1. Sc2GaAlAs4 (space group Amm2): DFT (r2SCAN) mean electron effective mass 0.41 electron masses